optB88-vdW gives Cl3 Y1 (space group R-3) (P = 1 GPa) a CBM effective mass of 1.53 m_e.